Computed values

- α-cristobalite SiO₂(101) with 4.9 Q³ silanols/nm², N atom (in CuH3N2; bonded to H, N and Cu) of the adsorbed product of the step O-Cu(hfac)* + N2H4 → O-Cu(NHNH2)* + Hhfac (earlier: Cu(hfac)2 binds at O-H and loses hfac as Hhfac), 0.61 nm⁻² coverage: r2SCAN ΔSCF on r2SCAN+rVV10 geometries (remark: not checked against measurements; the product may have lower forms; about the mean of a spin-split line) N 1s BE shift due to initial-state effects (ref. N bound to 2 H and N in N₂H₄ vapour) 2.10 eV
- Ta₄N₅ [I4/m], interstitial Sc atom: optB86b-vdW on r2SCAN geometries (remark: not checked against measurements) heat of solution of Sc from bulk scandium -1.87 eV
- clean GaN(0001) with a 2×2 Ga-adatom reconstruction, neutral Y atom on Ga's site, 1.05 nm² surface cell: rev-vdW-DF2//r2SCAN+rVV10 (remark: r2SCAN+rVV10 missed its lab check; includes a rearrangement of the surface; the dopant has lost some of that site's bonds) segregation energy from the fifth atomic layer to an adatom's place (negative if favourable) 1.60 eV
- a-Ga-Zn-O (cation ratio Ga:Zn = 1:2), Ga atom (bonded to 4 O; 3.59 Å from the defect) at an O vacancy holding two H (charge 0; as two H on metals; the missing O was bonded to 4 Zn; nearest metals Zn at 1.6 Å, Zn at 1.8 Å, Zn at 2.3 Å, Zn at 2.6 Å and Zn at 3.4 Å): DFT (r2SCAN) (remark: such values missed their lab check; a learned potential made the glass; the sign means little, as η is near 1) ⁷¹Ga quadrupolar coupling constant C_Q 7.9 MHz, asymmetry parameter of the nuclear quadrupole interaction 0.96
- a-Ga-Zn-O (cation ratio Ga:Zn = 1:1), O atom (bonded to 1 Ga and 2 Zn; 3.03 Å from the defect) at an O vacancy (charge +2; the missing O was bonded to 2 Ga and 1 Zn; nearest metals Ga at 2.0 Å, Ga at 2.1 Å, Zn at 2.5 Å, Ga at 3.3 Å and Ga at 3.4 Å): HSE06 on r2SCAN geometries (remark: such values missed their lab check; a learned potential made the glass; the sign means little, as η is near 1) ¹⁷O quadrupole coupling constant (C_Q) 4.39 MHz
- hexagonal La₂O₃, clean (0001) surface, ordered monolayer of the sulfonic acid C4H10O3S (R-SO3H → RSO3* + H*, R = butyl, H* on a surface anion): BEEF-vdW on rev-vdW-DF2 geometries (remark: this kind of calculation missed its lab check; at one density or more, includes a rearrangement of the surface) most favourable monolayer density in terms of energy per molecule (of 2.99, 3.74 and 4.99) 3.74 molecules/nm²
- reaction Ru(acac)2(CO)2* + O* → Ru(acac)2(CO)* + CO2* on Ru(0001) precovered with 7.5 O per nm², 1.59 nm² cell, acac: acetylacetonate: rev-vdW-DF2 (remark: this method missed its lab check on clean surfaces' barriers; only an estimate, as no saddle converged; the clean surface's cell may differ in width; the clean surface's value is doubtful) change in transition-state energy from the clean surface, with both energies relative to the gas 2.25 eV
- gaseous PtHCl2F(CO)2: ωB97X-D3(BJ) molecular dipole moment 4.74 D
- cluster of 6 Pd atoms on a single layer of 1T-HfS₂, no reaction with the surface: r2SCAN+rVV10 (remark: this method missed its lab check; a larger cell may hold a lower, longer shape) energy of the heaped or upright form relative to the flat-lying form 0.09 eV
- Co substituting for Si at the (211) twin boundary in C11b WSi₂, solute on the Si site 1.2 Å away from the interface plane, boundary area of 0.85 nm² per solute atom: DFT (r2SCAN) (remark: not checked against measurements; may not be fully relaxed) energy of the segregated solute minus that of the solute on a substitutional site in bulk WSi₂ -0.59 eV
- Zr [P63/mmc], Bi migration by the vacancy mechanism, on Zr's site, paired with a vacancy of Zr: DFT (r2SCAN) local magnetic moment on Bi in the transition state 0 Bohr magnetons, defect relaxation volume in the saddle-point configuration -6.7 Å³, shortest Bi-Zr interatomic distance at the saddle point 2.93 Å
- a single Co adatom on Cu(111) under 3% of biaxial compression: r2SCAN+rVV10 nearest Cu neighbor distance at the minimum-energy binding site 2.37 Å, height above the topmost atom of the clean surface at the most stable adsorption site 1.84 Å, net Bader charge at the lowest-energy adsorption site 0.25 e, abs(m_s) of the adatom from Hirshfeld partitioning, lowest-energy adsorption site 2.09 Bohr magnetons, hcp versus fcc hollow energy difference, hcp minus fcc 0.017 eV
- CdTe [F4̄3m], under uniaxial compression along [110], all other stress components relaxed: RPBE (remark: not checked against measurements; in r2SCAN an instability sets in before the peak) ideal compressive strength (first maximum of the true stress) 10.6 GPa, compressive ε_eng at σ_peak 22 %
- ZrB2 [P6/mmm], Ag migration by the interstitial mechanism: RPBE on r2SCAN geometries (remark: not checked against measurements; a lower path may be missing) E_m in the (001) plane 3.85 eV, upper limit on the migration energy for diffusion in all three dimensions 3.97 eV, diffusion barrier between interstitial sites, excluding paths that rest on a host atom's site 0.19 eV
- zinc-blende ZnS [F-43m], Ge on Zn's site: r2SCAN with HSE06 band edges highest thermodynamically stable charge state 2 e, minimum stable charge q_min 0.00 e
- Al₃Sc [Pm3̄m], vacancy-assisted K migration, substitutional on the Al site, paired with V_Al: PBEsol on r2SCAN geometries (remark: the same calculation in r2SCAN missed its lab check) diffusion activation energy at constant vacancy concentration 0.80 eV
- CHCHCHCCH* → CHCCH* + C₂H₂* on Co/Si-terminated CoSi₂(110): harmonic transition-state theory on r2SCAN+rVV10//rev-vdW-DF2 (remark: the same calculation in rev-vdW-DF2 missed its lab check on barriers) log₁₀ of the forward rate constant k_f (s⁻¹) at 200 °C -5.1, log₁₀ of the forward rate constant k_f (s⁻¹) at 300 °C -2.0, log₁₀ of the forward rate constant k_f (s⁻¹) at 400 °C 0.2, 300 °C reverse rate constant per site at unit coverages, log10(k/s⁻¹) 3.5
- TaN(100) (cubic, clean, distorted), Cl atom (bonded to Ta) of intact adsorbed TaCl5, 0.65 nm⁻² coverage: PBEsol ΔSCF on r2SCAN+rVV10 geometries (remark: not checked against measurements; the thin slab distorts; the surface is metastable, as it has a lower form; the slab is probably too thin, so it may be 0.4 eV off; a charge-transfer final state, so the main line may lie higher) ΔE_B(Cl 2p3/2) + Φ(adsorbate-free surface), relative to the average over 5 Cl bonded to Ta in gaseous TaCl₅ -4.65 eV
- H elimination from adsorbed cyclo[C(CH₂)CHCHCHCH] to cyclo[C(CH₂)CCHCHCH]* and H* on the D0₂₃-ZrAl₃(110) surface terminated by Al: harmonic transition-state theory on optB88-vdW//rev-vdW-DF2 (remark: the same calculation in rev-vdW-DF2 missed its lab check on barriers) log₁₀ of the forward rate constant k_f (s⁻¹) at 200 °C -0.1, log₁₀ of the forward rate constant k_f (s⁻¹) at 300 °C 2.1, log₁₀ of the forward rate constant k_f (s⁻¹) at 400 °C 3.6, 300 °C reverse rate constant per site at unit coverages, log10(k/s⁻¹) 4.4, log10 of the reaction probability per incident gas molecule at 300 °C 0.0
- interstitial H in amorphous In-Nb oxide (In:Nb = 5:1), mean over sites: HISS (remark: a learned potential made the glass; not checked against measurements; single trapped electrons weren't searched, and may be lower in hybrids) conduction band minimum minus the (+1/-1) transition level (hydride centers only at charge -1) -0.46 eV
- inward migration of sulfur at the Al/Co-terminated (110) surface of CoAl, S at 1.5 atoms/nm², initial state the most stable surface site, final state the most stable site 2.15–4.3 Å beneath the surface: RPBE on rescaled rev-vdW-DF2 geometries (remark: not checked against measurements; the saddle leads to a state with a displaced host atom) E_a (overall, without ZPE) 7.57 eV
- amorphous In-Ga-Zn oxide (In:Ga:Zn = 10:1:1), O atom (bonded to 2 In and 2 Zn; 3.86 Å from the defect) at interstitial H (charge -1; as H on metal; nearest metals Zn at 1.8 Å, In at 1.9 Å, In at 2.9 Å, In at 3.3 Å and In at 3.4 Å): DFT (r2SCAN) (remark: such values missed their lab check; a learned potential made the glass; the structure isn't a minimum in HSE06; usually not the lowest form at this charge) ¹⁷O quadrupole coupling constant (C_Q) -2.26 MHz, asymmetry parameter of the nuclear quadrupole interaction 0.41
- silicon (100)-(2×1) with a single hydrogen on each dimer atom, etch step Cl(g) → Cl (on its neighbour Si), with the surface's Si-Si parted (the first reaction of Cl• near the Si-Si back bond of (*Si)2(*SiH)SiCl), 1.18 nm² surface cell: rev-vdW-DF2//r2SCAN+rVV10 (remark: r2SCAN+rVV10 missed its lab check on barriers; a barrierless path may exist; another bond may react more easily; its electronic state is in doubt; semilocal DFT tends to lower or remove radicals' barriers; the etchant has already bound at the start; the path was followed in a higher electronic state; the saddle may be that of another motion; without the halogen atom's spin-orbit coupling) transition-state energy vs. reactants at infinite separation -1.69 eV
- the product complex of the gas-phase protolysis Sb(N(CH3)2)3 + CH3OH → Sb(N(CH3)2)2(CH3O) + HN(CH3)2, singlet: ωB97X-D3(BJ) ΔS(298 K, 1 bar) relative to separated reactants -148.9 J/(mol K), net Hirshfeld charge on the first reactant moiety 0.11 e